| formula | case | functional | remark | result |
|---|---|---|---|---|
| gaseous GaH(AsH3) | name: (arsine)hydridogallium | binary-encounter-Bethe (BEB) theory on Hartree-Fock orbitals with an ωB97M-V threshold | this method missed its lab check | peak value of the total electron ionisation cross-section Q_ion 9.51 Å² |
| gaseous Pt(OH) | name: hydroxoplatinum | binary-encounter-Bethe (BEB) theory on G0W0 levels//ωB97X-D3(BJ) | not checked against measurements | peak value of the total electron ionisation cross-section Q_ion 9.82 Å²; incident electron energy at maximum ionization cross section 75 eV |
| gaseous InEt(hmds) | name: (bis(trimethylsilyl)amido)(ethyl)indium | binary-encounter-Bethe (BEB) theory on Hartree-Fock orbitals with an ωB97M-V threshold | this method missed its lab check | peak value of the total electron ionisation cross-section Q_ion 34.9 Å² |
| gaseous CdI2 | name: cadmium diiodide | binary-encounter-Bethe (BEB) theory on Hartree-Fock orbitals with an ωB97M-V threshold | this method missed its lab check | peak value of the total electron ionisation cross-section Q_ion 14.4 Å² |
| gaseous CuCp(N2) | name: (cyclopentadienyl)(dinitrogen)copper | binary-encounter-Bethe (BEB) theory on G0W0 levels//ωB97X-D3(BJ) | not checked against measurements | peak value of the total electron ionisation cross-section Q_ion 18.7 Å²; incident electron energy at maximum ionization cross section 85 eV |
| gaseous pyrazine | - | binary-encounter-Bethe (BEB) theory on G0W0 levels//ωB97X-D3(BJ) | this method missed its lab check | peak value of the total electron ionisation cross-section Q_ion 12.3 Å² |
| gaseous Zr(OMe)4(SMe2) | name: (dimethyl sulfide)tetramethoxozirconium | binary-encounter-Bethe (BEB) theory on G0W0 levels//ωB97X-D3(BJ) | not checked against measurements | peak value of the total electron ionisation cross-section Q_ion 35.6 Å²; incident electron energy at maximum ionization cross section 76 eV |
| gaseous VBr | name: vanadium monobromide | binary-encounter-Bethe (BEB) theory on G0W0 levels//ωB97X-D3(BJ) | not checked against measurements | peak value of the total electron ionisation cross-section Q_ion 9.44 Å²; incident electron energy at maximum ionization cross section 64 eV |
| gaseous Te(OMe) | name: methoxotellurium | binary-encounter-Bethe (BEB) theory on G0W0 levels//ωB97X-D3(BJ) | this method missed its lab check | peak value of the total electron ionisation cross-section Q_ion 10.2 Å² |
| gaseous TeMe(NEt2) | name: (diethylamido)(methyl)tellurium | binary-encounter-Bethe (BEB) theory on Hartree-Fock orbitals with an ωB97M-V threshold | this method missed its lab check | peak value of the total electron ionisation cross-section Q_ion 21.0 Å² |
| gaseous Si(O)H | name: hydridooxosilicon | binary-encounter-Bethe (BEB) theory on G0W0 levels//ωB97X-D3(BJ) | this method missed its lab check | peak value of the total electron ionisation cross-section Q_ion 5.34 Å² |
| gaseous SnH2(tBu) | name: (tert-butyl)dihydridotin | binary-encounter-Bethe (BEB) theory on G0W0 levels//ωB97X-D3(BJ) | this method missed its lab check | peak value of the total electron ionisation cross-section Q_ion 17.3 Å² |